First-principles data

RPBE//rev-vdW-DF2 predicts that the reaction CF3CO* → CCF3* + O* on Ir(100) has a forward barrier Ea,fwd, referenced to the adsorbed reactant of 0.62 eV.

optB88-vdW//rev-vdW-DF2 gives the reaction Ru(CH3)Cp(CO)2* → Ru(CH2)Cp(CO)2* + H* on Ru(0001) precovered with 6.3 CH3 per nm² (surface cell area 1.59 nm²) (remark: the same calculation in rev-vdW-DF2 missed its lab check on clean surfaces' barriers; the layer rearranges into a higher form than its reference, and a lower one may exist; the barrier may be too high, as the path starts above the reactants' lowest state; the search may have missed a lower arrangement of the layer) a forward barrier Ea,fwd, referenced to the adsorbed reactant of 0.67 eV.

rev-vdW-DF2 predicts that the surface reaction CH3CH2OH* → CH3CH2O* + H* on the (111) face of rhodium at an initial methylcyclopentadienyl (MeCp) coverage of 1.9 nm⁻² (surface cell area 1.57 nm²) (remark: this method missed its lab check on clean surfaces' barriers) has a forward barrier Ea,fwd, referenced to the adsorbed reactant of 0.61 eV and an Ea of the reverse step, with the products adsorbed apart as the reference of 0.77 eV.

rev-vdW-DF2 predicts that the reaction MoH2Cp2* → MoHCp2* + H* on Mo(111) (remark: this method missed its lab check; an adsorbate's ring lies on the surface, and has nearly left its metal; it probably has a faster way to split; the top lies below the separated reactants or products) has a forward barrier Ea,fwd, referenced to the adsorbed reactant of 0.01 eV.